DFT results

## Hf3PtSe8 (C2/m), two-dimensional crystal, 1 ML
LDA results
ionisation energy: 5.47 eV

## Mg3Y3Pt2Al (P31m), point defect Hf_Y, substituted fraction x = 1/9
PBEsol results
density of states within about 0.4 eV of the Fermi energy: 0.659 states/eV per atom

## Ti2CrCN2 (Immm)
MACE-MPA-0 (machine-learned potential) results
Hill shear modulus: 163.4 GPa
VRH Young's modulus: 402.3 GPa
Poisson's ratio from the Hill-averaged bulk and shear moduli: 0.231
longitudinal wave velocity of the polycrystalline aggregate: 9.075 km/s
polycrystalline shear wave velocity: 5.369 km/s
Debye characteristic temperature from elastic data: 846.1 K

## Pt2Te3 (C2/m), point defect Mg_Pt (next to 3 Pt and 3 Te), substituted fraction x = 1/12
r2SCAN+rVV10 results
lattice parameter a: 7.003 Å
cell length b: 4.043 Å
c: 17.31 Å
average distance from the dopant site to its 6 nearest neighbors: 2.797 Å
ΔV/V (per-atom volumes): 1.051 %

## monoclinic indium germanate, point defect Ca_In, substituted fraction x = 1/6
r2SCAN results
substitution energy E_sub: -1.25 eV

## orthorhombic silicon diselenide (Ibam), point defect Pt_Si, substituted fraction x = 1/12
r2SCAN+rVV10 results
remark: doubtful: it includes the strain energy of another functional's geometry
substitution energy E_sub: 2.38 eV

## RbNaSe (P4/nmm), (100) surface plane, film thickness 12.0 Å
LDA results
remark: doubtful: it includes the strain energy of another functional's geometry
E_surf: 0.46 J/m^2

## Ba2SrB2O6 (C2/m)
r2SCAN results
formation enthalpy: -3.05 eV atom⁻¹

## Pb3SnSe3Te (P4mm)
HSE06 results
remark: doubtful: the gap is so narrow that the bands may be crossed or inverted
calculated energy gap: 0.14 eV

## TiWNiCu (P4mm)
PBEsol results
bulk modulus B0: 205 GPa

## Cd2ZnSeTe2 (Cm)
MACE-MPA-0 (machine-learned potential) results
formation enthalpy: -0.54 eV atom⁻¹

## CuCN2 (Cmcm)
LDA results
remark: doubtful: it includes the strain energy of another functional's geometry
formation enthalpy: 0.23 eV atom⁻¹

## La4PtSeS2 (Imma)
PBEsol results
density of states within about 0.4 eV of the Fermi energy: 0.645 states/eV per atom

## TiNb7Al4C4 (P3m1), point defect Mo_Nb (site 3 of 7), doped with 3.57% molybdenum
r2SCAN results
lattice parameter a: 3.092 Å
c: 27.85 Å
average distance from the dopant site to its 3 nearest neighbors: 2.148 Å
ΔV/V (per-atom volumes): -0.385 %

## Ag2Zn3Al2 (C2/m), point defect Cd_Al, substituted fraction x = 1/8
PBEsol results
substitution energy E_sub: 0.15 eV

## HfRh3B (Pm-3m)
LDA results
calculated energy gap between occupied and unoccupied states: 0.000 eV

## Nb8Pd (I4/mmm), neutral point defect H_i, calculated in a cell of 27 atoms
HSE06 results
density of states within about 0.4 eV of the Fermi energy: 0.664 states/eV per atom

## TiMoSiGe (Pmm2), point defect Al_Ge, substituted fraction x = 1/8
r2SCAN results
lattice parameter a: 2.978 Å
cell length b: 7.924 Å
c: 5.204 Å
average distance from the dopant site to its 12 nearest neighbors: 2.809 Å
ΔV/V (per-atom volumes): -0.252 %

## ordered CoSn0.5Ge0.5 (P2_1/c), (001) surface plane, film thickness 8.1 Å
PBEsol results
mean nearest-neighbour distance: 2.367 Å
film thickness measured between the outermost atomic centers: 7.835 Å
shortest interatomic distance: 2.290 Å

## In5GaP4Sb2 (Cm)
PBEsol results
volume per atom: 27.2 Å3/atom

## Fe2Mn (P-3m1)
LDA results
magnetic moment: 1.50 Bohr magnetons per atom

## TiMnSb (P4/nmm), (001) surface, 18.1 Å film
r2SCAN+rVV10 results
remark: doubtful: it includes the strain energy of another functional's geometry
E_surf: 0.83 J/m^2

## Zr4PN2 (Cmcm), O substituting for N, 1 in 8
LDA results
remark: doubtful: it includes the strain energy of another functional's geometry
substitution energy E_sub: -1.54 eV

## BaZn2Sb2 (P-3m1), (11-20) surface plane, film thickness 9.1 Å
optB88-vdW results
ionisation energy: 3.43 eV

## Ta3W2 (I4/mmm), point defect Re_W, substituted fraction x = 1/10
rev-vdW-DF2 results
remark: doubtful: it includes the strain energy of another functional's geometry
substitution energy E_sub: -0.85 eV

## Mg2Pb2TeSSe2 (P-1)
HSE06 results
mean bond length at the Te site for 6-fold coordination: 3.004 Å

## cobalt phosphosulfide (Pmn2_1)
r2SCAN results
calculated energy gap: 0.32 eV
experimental value: CoPS (pyrite-type derivative, tetragonal): band gap 0.4 eV (298 K)

## Y2GeCl2 (R-3m), two-dimensional crystal, 3 monolayers
LDA results
remark: doubtful: the gap is so narrow that the bands may be crossed or inverted
calculated min. direct gap: 0.474 eV

## Pd2Zn5, thin film exposing the (100) face, ~13 Å thick, outermost Zn replaced by Li
PBEsol results
density of states within about 0.2 eV of the Fermi energy: 0.335 states/eV per atom

## CaLa2Zn3 (P4/mmm)
vdW-DF3-opt2 results
volume per atom: 25.1 Å3/atom

## InAl3P3Sb (R3m), neutral In vacancy, 32-atom cell, from the pure elements
PBEsol results
E_form: 3.48 eV

## tricalcium uranate (R-3), neutral point defect V_U (site 1 of 2), calculated in a cell of 40 atoms
PBEsol results
total spin moment per cell: 6 Bohr magnetons
maximum local spin moment: 0.887 Bohr magnetons